1. Sr3Al2Hf3O12 [R3], neutral O interstitial, 40-atom cell: hybrid DFT (HSE06) (remark: doubtful: the cells may differ in a second way, such as a distortion that only some of them made, so their differences needn't come from the stated change) theoretical largest E_g near the Fermi energy 5.549 eV, theoretical gap between the highest occupied and lowest unoccupied levels 5.549 eV